We ran DFT (r2SCAN) on Hg2PdTa [P4/mmm] (lattice fixed to that of ZrPdHg2) and found that its average nearest-neighbor distance ⟨dNN⟩ is 2.938 Å and its mean bond length between the Ta site and its 12 nearest neighbours is 3.046 Å.
We ran DFT (r2SCAN) on WNb2Si3C6 [P3m1] (+2.25% [11-20]/[0001] shear strain) and found that its average nearest-neighbor distance ⟨dNN⟩ is 1.945 Å, its shortest C–neighbor distance in the first coordination shell is 1.891 Å and its largest C–ligand distance in the first coordination shell is 2.163 Å.
When rutile-type RuO2 (+4.5% [110]/[001] shear strain) is calculated with DFT (r2SCAN), the average nearest-neighbor distance ⟨dNN⟩ is 1.937 Å, the shortest O–neighbor distance in the first coordination shell is 1.936 Å and the largest O–ligand distance in the first coordination shell is 2.004 Å.
We ran DFT (PBEsol) on CuH [P63mc] (+2.4% biaxial strain in the (0001) plane, other dimensions held) and found that its average nearest-neighbor distance ⟨dNN⟩ is 1.737 Å, its shortest Cu–neighbor distance in the first coordination shell is 1.737 Å and its largest Cu–ligand distance in the first coordination shell is 1.749 Å.
When Pt4GeTe5 [R-3m] (+2.4% biaxial strain in the (11-20) plane, other dimensions held) is calculated with DFT (r2SCAN), the average nearest-neighbor distance ⟨dNN⟩ is 2.804 Å, the shortest Te–neighbor distance in the first coordination shell is 2.763 Å and the largest Te–ligand distance in the first coordination shell is 3.021 Å.
We ran DFT (PBEsol) on Fe2Ni5Mn [I4/mmm] ((001) in-plane biaxial strain of -3%, no out-of-plane cell relaxation) and found that its average nearest-neighbor distance ⟨dNN⟩ is 2.406 Å, its shortest Ni–neighbor distance in the first coordination shell is 2.406 Å and its largest Ni–ligand distance in the first coordination shell is 2.457 Å.
We ran DFT (r2SCAN) on Hf4MgN5 [I4/m] (+1.5% [001] uniaxial strain, lateral dimensions fixed) and found that its average nearest-neighbor distance ⟨dNN⟩ is 2.224 Å, its shortest Mg–neighbor distance in the first coordination shell is 2.223 Å and its largest Mg–ligand distance in the first coordination shell is 2.268 Å.
We ran DFT (r2SCAN) on InPd2Ta [P4/mmm] (lattice fixed to that of ZrPd2In) and found that its average nearest-neighbor distance ⟨dNN⟩ is 2.820 Å and its mean bond length between the Ta site and its 14 nearest neighbours is 3.011 Å.
We ran hybrid DFT (HSE06) on PbZnCdSe4 [I-4] (lattice fixed to that of CdZnSnSe4) and found that its average nearest-neighbor distance ⟨dNN⟩ is 2.522 Å and its mean bond length between the Pb site and its 4 nearest neighbours is 2.626 Å.
When RuAsS [P21] (lattice fixed to that of RuAsSe) is calculated with DFT (r2SCAN), the average nearest-neighbor distance ⟨dNN⟩ is 2.403 Å and the mean bond length between the S site and its 4 nearest neighbours is 2.456 Å.
We ran DFT (r2SCAN) on BiSc3O7 [Cmcm] (lattice fixed to that of Y3BiO7) and found that its average nearest-neighbor distance ⟨dNN⟩ is 2.133 Å and its average first-shell bond length around the Sc site is 2.375 Å.
We ran DFT (r2SCAN) on In3CuSb2Se2 [P-4m2] (lattice fixed to that of CuIn3Sb2Te2) and found that its average nearest-neighbor distance ⟨dNN⟩ is 2.740 Å and its mean bond length between the Se site and its 4 nearest neighbours is 2.674 Å.
When AlMnV2 [P42/mmc] (lattice fixed to that of V2MoAl) is calculated with DFT (r2SCAN), the average nearest-neighbor distance ⟨dNN⟩ is 2.482 Å and the mean bond length between the Mn site and its 14 nearest neighbours is 2.814 Å.
When LiNbO3-type TaLiO3 (+3.38% [0001]/[11-20] shear strain) is calculated with hybrid DFT (HSE06), the average nearest-neighbor distance ⟨dNN⟩ is 1.928 Å, the shortest O–neighbor distance in the first coordination shell is 1.895 Å and the largest O–ligand distance in the first coordination shell is 2.309 Å.
When WC [Fm-3m] (on the lattice of TaC) is calculated with DFT (PBEsol), the average nearest-neighbor distance ⟨dNN⟩ is 2.222 Å and the mean bond length between the W site and its 6 nearest neighbours is 2.222 Å.
We ran DFT (r2SCAN) on PdCu2Zn2 [R-3m] (on the lattice of PdAu2Zn2) and found that its average nearest-neighbor distance ⟨dNN⟩ is 2.666 Å and its mean bond length between the Cu site and its 14 nearest neighbours is 2.900 Å.
We ran rev-vdW-DF2 on NiO [I4/mmm] (spin spiral, turn angle 120°) and found that its average nearest-neighbor distance ⟨dNN⟩ is 2.075 Å.
When ordered Cs1.5Rb0.5KAs [P3m1] (lattice fixed to that of Cs3RbK2Sb2) is calculated with hybrid DFT (HSE06), the average nearest-neighbor distance ⟨dNN⟩ is 3.757 Å and the mean bond length between the As site and its 11 nearest neighbours is 3.953 Å.
We ran r2SCAN+D3(BJ) on PtNbHfS6 [P3m1] (+2% [11-20] uniaxial strain, lateral dimensions fixed) and found that its average nearest-neighbor distance ⟨dNN⟩ is 2.464 Å, its shortest Hf–neighbor distance in the first coordination shell is 2.510 Å and its largest Hf–ligand distance in the first coordination shell is 2.524 Å.
We ran DFT (r2SCAN) on 211 MAX phase AlNb2C (+1.2% [1-100]/[11-20] shear strain) and found that its average nearest-neighbor distance ⟨dNN⟩ is 2.350 Å, its shortest C–neighbor distance in the first coordination shell is 2.179 Å and its largest C–ligand distance in the first coordination shell is 2.190 Å.
We ran DFT (r2SCAN) on ordered Hg0.4Cd0.6S0.8Te0.2 [R3m] ((10-10) in-plane biaxial strain of +2.25%, no out-of-plane cell relaxation) and found that its average nearest-neighbor distance ⟨dNN⟩ is 2.613 Å, its shortest Hg–neighbor distance in the first coordination shell is 2.581 Å and its largest Hg–ligand distance in the first coordination shell is 2.894 Å.
When Pt3Te4 [R-3m] (lattice fixed to that of Pb3Te4) is calculated with rev-vdW-DF2, the average nearest-neighbor distance ⟨dNN⟩ is 2.845 Å and the mean bond length between the Pt site and its 6 nearest neighbours is 2.878 Å.
We ran DFT (r2SCAN) on ordered NiWSi1.5Ge0.5 [P4mm] (+4.5% [100]/[001] shear strain) and found that its average nearest-neighbor distance ⟨dNN⟩ is 2.498 Å, its shortest Si–neighbor distance in the first coordination shell is 2.438 Å and its largest Si–ligand distance in the first coordination shell is 3.042 Å.
We ran DFT (r2SCAN) on GaNi2Co [P4/mmm] ((001) in-plane biaxial strain of -3%, no out-of-plane cell relaxation) and found that its average nearest-neighbor distance ⟨dNN⟩ is 2.468 Å, its shortest Co–neighbor distance in the first coordination shell is 2.468 Å and its largest Co–ligand distance in the first coordination shell is 2.475 Å.
We ran DFT (r2SCAN) on CdRh7 [Fm-3m] (lattice fixed to that of Rh7In) and found that its average nearest-neighbor distance ⟨dNN⟩ is 2.727 Å and its mean bond length between the Cd site and its 12 nearest neighbours is 2.727 Å.
We ran DFT (PBEsol) on L12 Ni3Pt (+3% [110] uniaxial strain, lateral dimensions fixed) and found that its average nearest-neighbor distance ⟨dNN⟩ is 2.545 Å, its shortest Ni–neighbor distance in the first coordination shell is 2.545 Å and its largest Ni–ligand distance in the first coordination shell is 2.621 Å.
When β-Mg2SiO4 ((001) in-plane biaxial strain of +3.6%, no out-of-plane cell relaxation) is calculated with DFT (r2SCAN), the average nearest-neighbor distance ⟨dNN⟩ is 1.809 Å, the shortest Si–neighbor distance in the first coordination shell is 1.656 Å and the largest Si–ligand distance in the first coordination shell is 1.733 Å.
We ran hybrid DFT (HSE06) on BiCsCl6 [R-3m] (lattice fixed to that of CsSbCl6) and found that its average nearest-neighbor distance ⟨dNN⟩ is 2.659 Å and its mean bond length between the Bi site and its 6 nearest neighbours is 2.471 Å.
When Zr3PtPdNiCd3 [P-62m] (on the lattice of Zr3PtPdNiAl3) is calculated with DFT (r2SCAN), the average nearest-neighbor distance ⟨dNN⟩ is 2.640 Å and the mean bond length between the Cd site and its 12 nearest neighbours is 2.905 Å.
We ran r2SCAN+rVV10 on C12H4Br4Se2S4 [P-1] (on the lattice of C12H4I4Se2S4) and found that its average nearest-neighbor distance ⟨dNN⟩ is 1.463 Å and its average first-shell bond length around the Br site is 1.900 Å.
We ran DFT (r2SCAN) on CuZr2Ti [P4mm] (lattice fixed to that of TiMo2Cu) and found that its average nearest-neighbor distance ⟨dNN⟩ is 2.633 Å and its mean bond length between the Zr site and its 14 nearest neighbours is 2.896 Å.
When GaReMoC [P-3m1] (lattice fixed to that of MoMnGaC) is calculated with DFT (r2SCAN), the average nearest-neighbor distance ⟨dNN⟩ is 2.224 Å and the mean bond length between the Re site and its 3 nearest neighbours is 2.100 Å.